DFT results

At the PBEsol level, trigonal ZrSiC2 in No. 156 shows a compression modulus of 165 GPa.